- monoclinic zirconium dioxide, Si atom occupying a Zr lattice site, charge-neutral defect, Si displaced from the lattice site after relaxation: r2SCAN meta-GGA off-centre shift of silicon relative to the lattice site 0.54 Å